compound; symmetry; method; result
AgAsOS; P21; r2SCAN meta-GGA; "electron effective mass along the b axis 0.42 m₀; electron effective mass at 3° from the normal to the bc plane 0.65 m₀; me* at 3° from c 4.4 m₀"
NaTbSe2; R-3m; r2SCAN+rVV10; "ab-plane effective electron mass 0.44 m₀; electron m* (∥ c) 0.65 m₀"
triclinic KMnAs₂O₇; P-1, no. 2; r2SCAN+U; "effective electron mass at 17° to the [1−10] direction 0.79 m₀; effective electron mass at 18° to the [110] direction 1.7 m₀"
monoclinic palladium(II) sulfite; C2/m, no. 12; r2SCAN+rVV10; "electron effective mass at 14° from the a axis 0.78 m₀; electron effective mass along the b axis 0.99 m₀; electron effective mass me* at 14° from the (001) normal 8.2 m₀"
monoclinic Ca₄BiAsBr₂; P2/m, no. 10; r2SCAN+rVV10; "electron effective mass along the b axis 0.29 m₀; effective electron mass at 5° to the [101] direction 0.45 m₀; effective electron mass at 6° to the [10−1] direction 0.63 m₀"
tetragonal CuGaAlO₄; P4₁22, no. 91; r2SCAN meta-GGA; ab-plane effective electron mass 11 m₀
La2BiH3; C2/m; r2SCAN meta-GGA; "me* at 10° from c 0.37 m₀; electron mass transverse to that direction 0.85 m₀"
triclinic C₉H₁₂N₂O₆; P1, no. 1; r2SCAN+rVV10; "electron effective mass at 19° from the normal to the ac plane 4.0 m₀; electron effective mass at 18° from the a axis 29 m₀"
tetragonal CaGdON; P4/mmm, no. 123; r2SCAN meta-GGA; "ab-plane effective electron mass 0.070 m₀; electron m* (∥ c) 2.1 m₀"
orthorhombic Rb₂AuAs; Cmcm, no. 63; r2SCAN+rVV10; "electron m* (∥ c) 0.19 m₀; conduction-band effective mass along a 0.56 m₀; electron effective mass along the b axis 0.75 m₀"
PaS2I; Pmmn; r2SCAN+rVV10; "conduction-band effective mass along a 2.2 m₀; electron effective mass along the b axis 3.4 m₀; electron m* (∥ c) 36 m₀"
orthorhombic BaIn₂Se₂S₂; Cccm, no. 66; r2SCAN+rVV10; "conduction-band effective mass along a 0.20 m₀; electron m* (∥ c) 0.36 m₀; electron effective mass along the b axis 0.44 m₀"
monoclinic C₈H₅ClN₂O₂; P2₁/c, no. 14; r2SCAN+rVV10; "electron effective mass along the b axis 9.3 m₀; electron effective mass at 8° from the normal to the bc plane 44 m₀"
orthorhombic Li₂CeO₃; Cmmm, no. 65; r2SCAN meta-GGA; "electron m* (∥ c) 16 m₀; conduction-band effective mass along a 39 m₀"
orthorhombic CaEuCl₄; Cmmm, no. 65; r2SCAN+rVV10; "electron m* (∥ c) 0.50 m₀; conduction-band effective mass along a 0.79 m₀; electron effective mass along the b axis 2.7 m₀"
trigonal KMgCrF₆; P-31c, no. 163; r2SCAN+U; ab-plane effective electron mass 21 m₀